First-principles data

When Na on Mg's site next to Na on Mg's site in MgO (Fm-3m) (in its lowest form at each charge) is calculated with HSE (remark: the supercell may bias an open shell's anisotropy; not checked against measurements), the minimum dE_f/dε over defect orientations for biaxial tensile strain in the (001) plane, charge state 0 is -177 meV/%, the biaxial strain coefficient of the defect formation energy ((001) plane, tensile positive), highest value over all orientations, charge state 0 is -144 meV/%, the minimum ∂E$_{form}$/∂ε over orientations, uniaxial tension along [110] with lateral relaxation, charge state 0 is -120 meV/% and the strain derivative of the defect formation energy for uniaxial stress along [110] (tensile strain positive), charge state 0, maximum over defect orientations is -17 meV/%.